Formula; Space group; Theory; Remark; Conduction-band effective mass [m_0]
Be2CdHgSe4; I-4; TASK; -; 0.23
InGaAt6; C2, #5; vdW-DF-cx; doubtful; 0.12
Sr2PdO4; Cmmm, #65; r2SCAN meta-GGA; -; 1.86
Ag2MgSiO4; I-42m, #121; r²SCAN+rVV10; -; 0.36
ZnTa2O6; C2; r2SCAN meta-GGA; doubtful; 1.44
YLuGe2O7; C2, #5; r2SCAN meta-GGA; -; 0.43
CsKAgSb; P21/m; BEEF-vdW; -; 0.28
CsRbLi2Hg2Se4; Cmm2; vdW-DF3-opt2; -; 0.36